DFT results

Ag2GaAlSe4 (space group I-4), (101) surface, ending in Ag over Se, Ag, Se and Ga, from the bulk band edges by HSE06 → IP 5.91 eV
Ta4Rh5Sb5(1 2 0) surface (space group I-4, no. 82), top layer Ta4Rh5Sb5, then Ta4Rh5Sb5 by r2SCAN → mean of the two principal surface stresses (tension positive) 2.0 N/m
monoclinic Ga2O3, fluorine at the oxygen position neighboring fluorine at the oxygen position (F_O–F_O) by PBE0 → pair binding energy for F_O[+] + F_O[+] -> (F_O-F_O)[2+] (positive if bound) -0.26 eV
SrTi(PO4)2 (space group C2/m), (001) surface, ending in half a plane of Sr over O, from the bulk band edges by HSE06 → IP 5.55 eV
wurtzite GaN, fluorine at the nitrogen position neighboring germanium at the gallium position (F_N–Ge_Ga) by r2SCAN → (3+/+) charge transition level above the VBM 0.86 eV
YScO2Se (space group P21/m, no. 11), zirconium at the yttrium position (Zr_Y) by r²SCAN with HSE06 band edges (remark: further charges may be stable) → number of unpaired electrons per defect of charge +1 0.00, number of unpaired electrons per defect of charge 0 1
Ag3SnP7(0 1 0) surface (space group P21/m, no. 11), top layer Ag, then 2 P, from the bulk band edges by r2SCAN → electron affinity (EA) 4.34 eV
zinc-blende BN, interstitial platinum (Pt_i) diffusion, neutral by r2SCAN (remark: this method missed its lab check) → migration barrier in all three dimensions 4.33 eV